DFT results

Compound & Space group & System & Theory & Result \\
\hline
chalcopyrite magnesium silicon phosphide & - & - & DFT-PBEsol & bulk modulus B$_0$ 76 GPa \\
InN$_2$Sc & R-3m, rhombohedral & -4.5% uniaxial strain along [0001], other dimensions held & MACE-MPA-0 (machine-learned potential) & E$_{strained}$ − E$_{unstrained}$ 22.72 meV/atom; σ (uniaxial, tension positive) -14.11 GPa \\